CdMgSSe (R3m), under biaxial strain of -1.5% in the (0001) plane
functional: PET-OMat-S+D3(BJ) (machine-learned potential)
total energy per atom referenced to zero strain: 3.135 meV per atom
average of the two in-plane principal stresses (tension taken as positive): -1.320 GPa